DFT results

PBEsol run on CsCl-type RhIn [Pm-3m], Cu substituting for In, 1 in 16 finished: density of states within about 0.4 eV of the Fermi level = 0.427 states/eV per atom
HSE06 run on Ba3Be3As2PH3 [R3] finished: elastic Debye temperature = 383.9 K